Calculated properties

According to DFT (PBE), monoclinic Sn3GeSi2N8 (C2, no. 5) (+0.8% uniaxial deformation along [010]) has a lattice constant a of 9.833 Å, a lattice constant b of 7.256 Å, a lattice constant c of 6.845 Å, a density of 5.573 g/cm³, a mean distance to the nearest neighbour of 1.823 Å and a shortest distance from Ge to its first shell of neighbours of 1.910 Å.
At the DFT (PBE) level, tetragonal WMoCuAl5 (P4/mmm, no. 123) shows a lattice constant a of 3.778 Å, a lattice constant c of 8.291 Å, a density of 6.710 g/cm³, a mean distance to the nearest neighbour of 2.672 Å, a shortest distance from W to its first shell of neighbours of 2.672 Å and a longest distance from W to its first shell of neighbours of 2.735 Å.